Calculated properties

Compound, System, Theory, Remark, Result
amorphous SiO2 with 4.1 OH per nm², "reaction O-H* + O-ZrCl3* → (O)2ZrCl2* + HCl (later ligand exchange; following O-H* + ZrCl4 → O-ZrCl3* + HCl; the grafted Zr is bonded to one O and one OH of the surface), 1.45 nm² cell", transition-state theory on HSE06-D3(BJ)//r2SCAN+rVV10, r2SCAN+rVV10 missed its lab check on barriers; a higher saddle may lie on the way; one patch of a glass that a learned potential made; the products lie above the transition state; the saddle may be that of another motion, log10 k (k in s⁻¹) at 100 °C 7.2; log10 k (k in s⁻¹) at 200 °C 8.4; log10 k (k in s⁻¹) at 300 °C 9.1; log10 k (k in s⁻¹) at 400 °C 9.7
bare Si(001)-2×1 surface, "reaction SiHCl3(g) → SiCl3* + H* (dissociative adsorption) at neighbouring atoms of two dimers in one row (bare Ge and bare Ge), lateral cell area of 2.36 nm²", transition-state theory on rev-vdW-DF2//r2SCAN+rVV10, "r2SCAN+rVV10 missed its lab check on barriers; a state with two lone dangling bonds may have a lower, spin-polarized form", log10 k_ads→TS (k in s⁻¹) at 800 °C 9.9; log10 k_ads→TS (k in s⁻¹) at 1000 °C 10.2
Si(111) surface with all other surface sites capped by H, "reaction NH3(g) → NH2* + H* (dissociative adsorption) at two neighbouring top atoms (bare Si and bare Si), lateral cell area of 1.15 nm²", transition-state theory on RPBE//r2SCAN+rVV10, r2SCAN+rVV10 missed its lab check on barriers, log10 k_ads→TS (k in s⁻¹) at 400 °C 10.2; log10 k_ads→TS (k in s⁻¹) at 600 °C 10.7; log10 k_ads→TS (k in s⁻¹) at 800 °C 11.1; log10 k_ads→TS (k in s⁻¹) at 1000 °C 11.4